Q: What does DFT (r2SCAN) give for Zn<sub>2</sub>Pb<sub>3</sub>STe<sub>4</sub> (R3m) (at p = 1.5 GPa)?
A: The volume is 28.9 Å³/atom.

Task: estimate the DFT (PBEsol) result for Hg<sub>2</sub>Mg<sub>4</sub>S<sub>5</sub>Se (P3m1).
Answer: volume 24.0 Å³/atom

Task: estimate the r2SCAN+SOC result for ZnMo<sub>2</sub>C (R-3m).
Answer: volume 13.3 Å³/atom

Q: What does PET-OMat-S (machine-learned potential) give for Ti2Bi (I4/mmm) (at 8 GPa)?
A: The volume is 19.0 Å³/atom.